DFT results

Task: estimate the HSE12s result for S_P (site 1 of 3) in Ca2Ir3RhP4 in C222 (1 out of 12).
Answer: electronic density of states near the Fermi level (within about 0.4 eV) 0.288 states/eV per atom

Task: estimate the PET-OMat-S (machine-learned potential) result for Zr_Al in B8 AlAs (1 out of 18).
Answer: energy of substitution -1.55 eV

Q: What does DFT-PBEsol give for FeCo5(10-10) surface in P-3m1 (10.2 Å thin film)?
A: The average nearest-neighbour interatomic distance is 2.338 Å, the height difference between the highest and lowest nuclei in the film is 8.589 Å and the separation of the closest pair of atoms is 2.288 Å.

Q: What does PET-OMAD-S (machine-learned potential) give for La2AuZnSi2 in P-6m2 (remark: without LO-TO splitting)?
A: The top zone-centre optical mode is 312 cm-1.

Task: estimate the HISS result for HgZn2SSe2(010) surface in Cm (8.0 Å thin film).
Answer: CBM depth below vacuum 3.88 eV

Task: estimate the DFT-PBEsol result for Ga4BP5(11-20) surface in R3m (5.6 Å thin film).
Answer: ionization potential 5.07 eV

Task: estimate the DFT-PBEsol result for V5MnRu6(010) surface in Cmmm (6.3 Å thin film) (remark: not the ground state).
Answer: work function φ 4.93 eV

Task: estimate the DFT-PBEsol result for Ir4Zn5 in I4/mmm.
Answer: E_form -0.11 eV/atom

Q: What does DFT (r2SCAN) give for Na2CdMnCl6 in R3?
A: The max. atomic spin moment ms is 4.532 Bohr magnetons.

Task: estimate the BEEF-vdW result for CoPt3(100) surface in I4/mmm (3.8 Å thin film).
Answer: work function φ 5.54 eV

Q: What does DFT-PBEsol give for Ni7Al3(010) surface in C2/m (5.4 Å thin film)?
A: The work function φ is 4.79 eV.

Task: estimate the DFT (r2SCAN) result for Sc8RuCu2(110) surface in C2/m (4.5 Å thin film).
Answer: work function φ 2.97 eV